First-principles data

BiGaPd5 (P4/mmm)
functional: r2SCAN
plasma frequency: 3.62 eV
rms Fermi velocity: 6.75 ×10⁵ m/s
resistivity times mean free path: 27.8 ×10⁻¹⁶ Ω m²
lowest plasma frequency: 3.28 eV
highest plasma frequency: 4.23 eV
resistivity times mean free path along best axis: 21.5 ×10⁻¹⁶ Ω m²

Np2K3O5F2 (Cmcm)
functional: r2SCAN+U
net magnetic moment: 0.08 μB per atom

PbRbPSe4 (P21/m)
functional: r2SCAN+rVV10
volume: 29.8 Å³ per atom

GaNi8Sb2 (C2/m)
functional: r2SCAN
electrons per atom (filled shells, Sb 5s): 1.6
band centre from the Fermi level (filled shells, Sb 5s): -10.64 eV
electrons per atom (filled shells, Sb 5p): 3.6
band centre from the Fermi level (filled shells, Sb 5p): -4.86 eV

Zn3Au7 (C2/m)
functional: r2SCAN
interband ε2 (3 eV): 8.3
interband ε2 (5 eV): 4.6

Al8Fe4Gd (I4/mmm)
functional: r2SCAN
electrons per atom (filled shells, Gd 5d): 2.6
band centre from the Fermi level (filled shells, Gd 5d): -2.57 eV
electrons per atom (filled shells, Gd 4f): 7.0
band centre from the Fermi level (filled shells, Gd 4f): -4.89 eV
electrons per atom (filled shells, Fe 3d): 6.9
band centre from the Fermi level (filled shells, Fe 3d): -2.28 eV

IrCoMnV (Pmmm)
functional: r2SCAN
mean interband ε2 from 800 to 2500 nm: 39

C10H15NO (P21)
functional: r2SCAN+rVV10 shifted to the HSE06 gap
refractive index at 589 nm (at 9° from a): 1.62
refractive index at 589 nm (along b): 1.62
refractive index at 589 nm (nearly perpendicular to the ab plane): 1.75

Ga2Mg (P6/mmm)
functional: r2SCAN
quadrupole coupling size (Ga): 18.0 MHz
highest NQR line (Ga): 9.01 MHz

Fe4EuKP4 (P4/mmm)
functional: r2SCAN
mean Bader basin volume (K): 20.4 Å³
mean Bader basin volume (Eu): 18.6 Å³
mean Bader basin volume (Fe): 11.8 Å³
mean Bader basin volume (P): 23.2 Å³

AuLaCaSi3 (Fmmm)
functional: r2SCAN
states at Fermi level with spin-orbit coupling: 0.38 per eV per atom

Cm4Zr3TiO14 (R-3m)
functional: r2SCAN
effective density of valence states at 300 K: 8.7e+19 per cm³
distance to the next valence band of its spin: 0.11 eV
distance to the valence top of the other spin: 0.10 eV

HfYLa2N4 (P2/m)
functional: r2SCAN
elastic constant (C46): 5.2 GPa

C22H16Cl2CuN8O8 (P-1)
functional: r2SCAN+rVV10
distance to the next valence band of its spin: 0.05 eV
distance to the valence top of the other spin: 0.02 eV

Zn3Ru (Pm-3m)
functional: r2SCAN
elastic constant (C11): 213 GPa
elastic constant (C12): 133 GPa
elastic constant (C44): 98.8 GPa

Ra2LuRuO6 (Fm-3m)
functional: r2SCAN
field gradient Vzz (Ra): 0.59 ×10²¹ V/m²
field gradient's asymmetry (Ra): 0.00
field gradient Vzz (Lu): -0.047 ×10²¹ V/m²
field gradient's asymmetry (Lu): 0.00
quadrupole coupling size (Lu): 3.97 MHz
highest NQR line (Lu): 0.851 MHz